DFT results

When Mg on Si's site at the C core of the basal 30° Shockley partial in SiC (P63mc) (4H polytype, Burgers vector 1/3⟨1-100⟩, line along ⟨11-20⟩, glide plane (0001), core structure: glide set, with its core atoms paired along the line, one defect per 12.3 Å of line) is calculated with r²SCAN, the Mg nearest-neighbour distance at the dislocation core (q = -1) is 2.07 Å, the Löwdin charge on Mg at the dislocation core in charge state -1 is 1.55 e, the local magnetic moment of Mg at the dislocation core, charge state -1 (Hirshfeld partitioning) is 0.05 Bohr magnetons, the distance of the lowest-energy site from the dislocation core centre, charge state -1 is 1.5 Å and the percentage excess in Voronoi volume, in the pristine core, at its preferred site in charge state -1 is 11.6 %.